With r2SCAN, we obtain for Ca3Cu2Al2 intermetallic [Pbcm] a mean Bader basin volume (Ca) of 15.7 Å³, a mean Bader basin volume (Cu) of 27.8 Å³ and a mean Bader basin volume (Al) of 28.8 Å³.

With r2SCAN+rVV10, we obtain for francium gold bromide (FrAuBr4) [P21/c] a calculated band gap of 1.64 eV.

With r2SCAN, we obtain for Hf2V3Ru intermetallic [P63/mmc] a colour CIELAB (L*) of 81, a colour CIELAB (a*) of 2, a colour CIELAB (b*) of 3 and a colour CIELAB (C*) of 3.

With r2SCAN+U, we obtain for iron rhodium oxide (Fe2RhO6) [P42/mnm] a volume of 10.2 Å³/atom.

Calculations on calcium zinc fluoride (CaZnF4) [Cmc21] with r2SCAN yield an energy above hull of 64 meV/atom, a cohesive energy of 4.53 eV/atom and a density of 3.93 g/cm³.

Calculations on Cs4NpS4 [I-42m] with r2SCAN+rVV10 shifted to the HSE06 gap yield a refractive index at long wavelengths of 1.90, an electronic permittivity of 3.60, a refractive index at 589 nm of 1.97, a birefringence at long wavelengths of 0.029, a birefringence at 589 nm of 0.039 and a Abbe number of 15.

Calculations on cesium rubidium cerium iodide (CsRb2CeI8) [P2/m] with r2SCAN+rVV10 yield a volume of 43.9 Å³/atom.

Calculations on SrMg6In4 intermetallic [P-6m2] with r2SCAN yield a volume of 25.4 Å³/atom.

With r2SCAN, we obtain for RhZn2Al [I4/mmm] a field gradient Vzz (Rh) of -5.64 ×10²¹ V/m², a field gradient's asymmetry (Rh) of 0.00, a field gradient Vzz (Zn) of -2.90 ×10²¹ V/m², a field gradient's asymmetry (Zn) of 0.00, a quadrupole coupling size (Zn) of 8.56 MHz and a highest NQR line (Zn) of 2.57 MHz.

Calculations on LaAgZn2Al intermetallic [Imm2] with r2SCAN yield a permittivity at 633 nm (ε1) of -4.6 and a permittivity at 633 nm (ε2) of 15.

With r2SCAN+rVV10 shifted to the HSE06 gap, we obtain for C7H10B2O5 [P-1] a refractive index at long wavelengths of 1.69, an electronic permittivity of 2.85, a refractive index at 589 nm of 1.73, a birefringence at long wavelengths of 0.303, a birefringence at 589 nm of 0.341 and a Abbe number of 25.

Calculations on calcium manganese oxide (Ca2Mn2O7) [P-1] with r2SCAN+U yield a bulk over shear modulus of 1.91, a longitudinal sound speed of 6.11 km/s, a transverse sound speed of 3.39 km/s, a mean sound speed of 3.78 km/s, a Debye temperature of 482 K and a minimum lattice thermal conductivity of 1.3 W/(m K).

Calculations on Ba2LaCu2CoO7 [Pmmm] with r2SCAN+U yield a volume of 13.9 Å³/atom.

With r2SCAN, we obtain for VWMo6 intermetallic [P4/mmm] (remark: metallic, and in good metals electrons carry most of the heat) an electronic thermal conductivity by Wiedemann Franz at 300 K of 110 W/(m K), a bulk over shear modulus of 2.16, a longitudinal sound speed of 6.31 km/s, a transverse sound speed of 3.38 km/s, a mean sound speed of 3.77 km/s, a Debye temperature of 452 K and a minimum lattice thermal conductivity of 1.2 W/(m K).

Calculations on francium nickel chromium sulfide (Fr2NiCrS4) [P-1] with r2SCAN+rVV10 yield a volume of 29.6 Å³/atom.

With r2SCAN, we obtain for Pb8Zn(BO3)6 [R-3] an electron density of states mass of 5.6 m_e, an effective density of conduction states at 300 K of 3.3e+20 per cm³, a distance to the next conduction band of 0.31 eV, a hole mass of 3.7 m_e, a hole density of states mass of 3.9 m_e and an effective density of valence states at 300 K of 2e+20 per cm³.